Calculated properties

* clean a-InGaZnO4 slab, surface Zn atom (bonded to 3 O, and to S of the adsorbate; 1.5 Å below the adsorbate-free surface's top heavy atom; one of 2 alike) beside reacted H2S (split into SH (on Zn) and H (on O)), coverage 0.86 per nm²: r2SCAN on r2SCAN+rVV10 geometries (remark: one small patch, and a learned potential made the glass; other products may be lower) Bader atomic charge q(Zn) in the electronic ground state 1.21 e, net Bader charge of the core-ionized zinc atom, core-hole charge included 1.77 e